Within TASK, HfO2 deposited on Ge(001) (interface 2, the lower (001) face of Ge against HfO2) (remark: one small model of the interface; the same calculation in HSE06 missed its lab check) is found to have a valence band discontinuity, Ev(Ge) − Ev(amorphous HfO2) of 1.36 eV and an E_CBM(a-HfO2) − E_CBM(Ge) of 3.23 eV.